compound; space group; system; functional; result
TiGeVO6; P-42_1m; -; r2SCAN+U with the gap of HSE06, with independent particles; "film's extinction coefficient k at 193 nm 1.28; film's refractive index n at 193 nm 2.14"
Li3TlF6; Pna2_1; -; r2SCAN+rVV10; energy of formation -2.7 eV/atom
K2Mo3ReO12; Fmmm; -; DFT-r2SCAN; volume 13 Å³/atom
Li3PS4; I-42m; (114) surface; DFT-r2SCAN; surface energy 0.4 J/m2
AcCd2; Imma; -; anisotropic Eliashberg theory in r2SCAN; superconducting temperature by anisotropic Eliashberg theory in r2SCAN 2.1 K
CuSbTe2; Pnma; temperature: 600, bands: hse06, carriers: electrons, doping: 19; r2SCAN's bands fitted to HSE06's (with spin-orbit coupling); band gap of the bands used, in HSE06 with spin-orbit coupling 0.62 eV
SnPo (110) surface; Fm-3m; -; r2SCAN+rVV10; surface energy 0.4 J/m2
Cu2MgSnS4; I-42m; -; ensemble Monte Carlo (on r2SCAN's valleys corrected by HSE06); "fall of the electrons' velocity between the field of its maximum and twice that field 21 %; maximum drift velocity of electrons 1.41 10⁷ cm/s; field at which electrons reach 90% of their maximum velocity 29 kV/cm; electron mobility along the field by Monte Carlo 810 cm²/(V s); field at the electrons' peak velocity 44 kV/cm; mean energy of electrons at 100 kV/cm 0.376 eV"
Lu3YC3; R3c; -; DFT-HSE06; computed band gap 1.2 eV
TlPbCuGeO4; P2_1/c; temperature: 300; Boltzmann equation in PET-MAD, on a structure that the potential relaxed and DFT didn't; "share of the lattice thermal conductivity that is tunnelling between modes at 300 K by the Boltzmann equation in a learned potential 44.15 %; share of the heat-carrying phonons' scattering that is by four-phonon collisions at 300 K by the Boltzmann equation in a learned potential 19.6 %; free path beyond which half of the heat is carried at 300 K by the Boltzmann equation in a learned potential 3.7 nm; lattice thermal conductivity along a at 300 K by the Boltzmann equation in a learned potential 0.53 W/(m K); lattice thermal conductivity along b at 300 K by the Boltzmann equation in a learned potential 0.42 W/(m K); lattice thermal conductivity along c at 300 K by the Boltzmann equation in a learned potential 0.38 W/(m K)"
BaSn2P2; R-3m; -; r2SCAN+rVV10; bulk modulus 48 GPa
Ga2Al3SeI8Br; P1; -; DFT-r2SCAN; "shear modulus 3 GPa; Young's modulus 7 GPa"
Mg3W3Si4O10S6F2; P-1; -; r2SCAN+rVV10; volume 14 Å³/atom
Se2S; P21/c; temperature: 900, bands: hse06, carriers: electrons, doping: 19; AMSET without the carriers' screening of phonons (r2SCAN's bands fitted to HSE06's, with spin-orbit coupling); "Seebeck coefficient with 10¹⁹ electrons per cm³ at 900 K by AMSET -553 μV/K; peak power factor with electrons at 900 K by AMSET 14.8 μW/(cm K²); peak power factor with electrons at 900 K by AMSET along the best axis 29.2 μW/(cm K²); ratio of the best axis's peak power factor with electrons at 900 K by AMSET to the worst axis's at that doping 7.2; peak figure of merit with electrons at 900 K for an assumed lattice 0.95"
Be6Si5O12; I-43m; -; DFT-PBEsol; volume 10 Å³/atom
ordered Rb1.5K0.5LiYOF5 (100) surface; C2/c; -; r2SCAN+rVV10; surface energy 0.5 J/m2